Simulation summary

formula & system & method & remark & bond length C-H [Å] & bond length C-C [Å] & bond length C-Si [Å] & height above the adsorbate-free surface's top heavy atom [Å] \\
\hline
α-cristobalite SiO$_{2}$ (101) with silanol number α$_{OH}$ = 4.9 nm⁻² (single silanols) & C atom (in C5H13O2Si; bonded to 2 H, C and Si) of the adsorbed product of the step O-H* + Si(nPr)(OMe)3 → O-Si(nPr)(OMe)2* + MeOH, coverage 0.61 per nm² & r2SCAN+rVV10 & the product may have lower forms & 1.10 & 1.54 & 1.86 & 2.3 \\